DFT results

V_O + H near the interface of a-Al2O3 on a-In3GaZn2O8, 5.2 Å from interface 1 on the amorphous Al2O3 side; HSE06 (remark: one site in one model; a nearby site is lower; a lower state of another sort isn't counted; a lower structure may be missing; the passivant doesn't stay bonded at the defect; includes a wider rearrangement of the stack; not checked against measurements); binding energy relative to interstitial H 5.8 Å into amorphous Al2O3, bound positive, Fermi level at the amorphous In3GaZn2O8 valence band edge: 1.00 eV; Eb(H) referenced to H interstitial 5.8 Å inside a-Al2O3, bound > 0, EF = EC of a-In3GaZn2O8: 1.00 eV